DFT results

hydroxylated α-cristobalite SiO2(101) (single silanols, 4.9 OH/nm²), C atom (bonded to 3 H and C; 2.6 Å above the adsorbate-free surface's top heavy atom) of intact adsorbed AlEt2Cl, θ = 0.61 nm⁻² by r²SCAN+rVV10 → bond distance R(C–H) 1.09 Å, r(C-C) 1.54 Å
Ru(0001), with a quarter layer of O in hcp hollows (2×2), C atom (bonded to H and 2 C, and to Ru of the surface; one of 2 alike) of intact adsorbed Pt(MeCp)Me3, coverage 0.99 per nm² by r²SCAN+rVV10 (remark: partly dissociated, with a bond stretched by over 18%) → bond distance R(C–H) 1.08 Å, C-C bond length (min) 1.42 Å, length of the longest carbon–carbon bond 1.49 Å, C–Ru bond length to the surface 2.32 Å, height h above the top non-H atom of the adsorbate-free slab 1.2 Å
clean Co(0001), C atom (bonded to H, 2 C and Ru; C-C 1.50 to 1.54 Å, C-Ru 2.15 Å; one of 2 alike) of intact adsorbed (benzene)(1,3-cyclohexadiene)ruthenium, θ = 1.19 nm⁻² by r²SCAN+rVV10 (remark: partly dissociated, with a bond stretched by over 18%) → bond distance R(C–H) 1.09 Å, height h above the top non-H atom of the adsorbate-free slab 2.8 Å
clean GaN(10-10) surface, C atom (in C3H7O; bonded to H, O and 2 C) of reacted iPrOH (split into C3H7O (on Ga) and H (on N)), θ = 1.01 nm⁻² by r²SCAN+rVV10 (remark: other products may be lower) → bond distance R(C–H) 1.10 Å, bond distance R(C–O) 1.42 Å, C-C bond length (min) 1.52 Å, length of the longest carbon–carbon bond 1.53 Å, height h above the top non-H atom of the adsorbate-free slab 2.6 Å